Simulation summary

Compound  Symmetry  Case  Method  Remark  Result
CoNi3Si4  Pm, #6  +3% biaxial strain in the (010) plane, other dimensions held  PBEsol  -  mean nearest-neighbor separation 2.295 Å; shortest bond length from Co to its first coordination sphere 2.280 Å; largest Co–ligand distance in the first coordination shell 2.387 Å
BaZrTe3  Pnma, #62  -  r2SCAN  -  formation energy -1.48 eV per atom
TiMoN  R3m, #160  -  LDA  doubtful: it includes the strain energy of another functional's geometry  formation energy -1.03 eV per atom
Ni4Si3Ge  Pm  -  MACE-MPA-0 (machine-learned potential)  -  formation energy -0.46 eV per atom
LuYAl2O6  P4/mmm  -  MACE-MPA-0 (machine-learned potential)  -  C44 142.3 GPa; Voigt-Reuss-Hill Poisson ratio ν_VRH 0.218; polycrystalline longitudinal sound velocity 7.423 km/s; transverse elastic wave velocity in the polycrystal 4.455 km/s; Θ_D (elastic) 681.0 K
ScBN2  P-3m1  on the lattice of AlBN2  rev-vdW-DF2  doubtful  electronic density of states near the Fermi level (within about 0.2 eV) 0.504 states/eV per atom
Li2Nb4O11  C2/m, #12  -  SevenNet-0+D3(BJ) (machine-learned potential)  -  volume 13.4 Å³/atom
TiSi  Cmmm  -4.5% biaxial strain in the (001) plane  PBE  -  electronic density of states near the Fermi level (within about 0.2 eV) 0.507 states/eV per atom; strain energy 38.99 meV/atom; mean biaxial stress (tension positive) -9.913 GPa